Computed values

compound & space group & functional & result \\
\hline
Cd$_{5}$Ca$_{2}$(112) surface & Ibam & DFT-r2SCAN & surface energy 0.7 J/m² \\
TlRb$_{2}$SbBr$_{6}$ & Fm$\bar{3}$m & r2SCAN+rVV10 & formation energy -1.2 eV per atom \\
TiRh3 & Pm-3m & DFT-r2SCAN & bulk modulus 253 GPa \\
FeLi$_{4}$SbO$_{6}$(10$\bar{1}$) surface & C2 & r2SCAN+U & surface energy 0.9 J/m² \\